Calculated properties

- F-terminated monoclinic HfO₂(001) (7.6 bridging F/nm²), F atom (bonded to C, and to Hf of the surface) of intact adsorbed CF4, coverage 0.95 per nm²: r²SCAN ΔSCF on r²SCAN+rVV10 geometries (remark: not checked against measurements; one of several forms of this termination; the surface is metastable, as it has a lower form) F 1s binding energy minus that of F bonded to C in gaseous CF₄ -0.52 eV, F 1s BE shift, initial-state part (reference: F bonded to C in gas-phase CF₄) 1.12 eV, F 1s BE shift due to final-state effects, referenced to F bound to C in CF₄ vapor -1.64 eV
- bare W(110) slab, F atom (in F4W; bonded to W) of the adsorbed product of the step WF5* → WF4* + F* (earlier: WF6 dissociates at its bond to F), coverage 0.88 per nm²: PBEsol ΔSCF on r²SCAN+rVV10 geometries (remark: not checked against measurements; the product may have lower forms) F 1s binding energy shift relative to F bonded to W in gas-phase WF₆ (work function of the adsorbate-free surface added) -3.75 eV
- hydroxylated β-Ga2O3(010), with 5.8 terminal OH and 5.8 bridging OH per nm², F atom (in F6Mo; bonded to Mo; one of 4 alike) of reacted MoF6 (split into F5MoO (with O from the slab, on Ga) and F (on Ga)), coverage 0.73 per nm²: PBEsol ΔSCF on r²SCAN+rVV10 geometries (remark: not checked against measurements; other products may be lower) F 1s binding energy minus that of F bonded to Mo in gaseous MoF₆ -3.41 eV
- Si(100)-(2×1), with one NH2 and one H on each dimer, and every NH2 on the same side of the row, F atom (bonded to Cl; accepting an H bond from N; one of 3 alike) of intact adsorbed ClF3, coverage 0.85 per nm²: PBEsol ΔSCF on r²SCAN+rVV10 geometries (remark: not checked against measurements; at best metastable, as a reacted form is lower; less sure, as electrons probably drifted into a level that the hole pulls down) F 1s CLS relative to gas-phase ClF₃ (F bonded to Cl, averaged over 3 atoms) -4.94 eV
- (0001) face of ruthenium with 25% of its hcp hollows filled by oxygen in a 2×2 superstructure, F atom (in F5W; bonded to W; F-W 1.83 Å; one of 2 alike) of the adsorbed product of the step WF6 → WF5* + F*, coverage 0.99 per nm²: RPBE ΔSCF on r²SCAN+rVV10 geometries (remark: not checked against measurements; the product may have lower forms) F 1s binding energy shift relative to F bonded to W in gas-phase WF₆ (work function of the adsorbate-free surface added) -3.22 eV